* Al0.9Nb0.1O1.6 in contact with GaN: DFT-r2SCAN (remark: a learned potential made the glass) insulator density 3.09 g/cm^3, high-frequency dielectric constant of the insulator 2.83
* amorphous Si0.6Sn0.4O2 on GaN: DFT-r2SCAN (remark: a learned potential made the glass) insulator density 3.42 g/cm^3, high-frequency dielectric constant of the insulator 2.55
* Hf0.9Mg0.1O1.16N0.5 in contact with 4H-SiC: DFT-r2SCAN (remark: a learned potential made the glass) insulator density 9.13 g/cm^3, high-frequency dielectric constant of the insulator 4.95
* Hf2Sc2O7 in contact with 4H-SiC: DFT-r2SCAN (remark: a learned potential made the glass) insulator density 6.48 g/cm^3, high-frequency dielectric constant of the insulator 4.06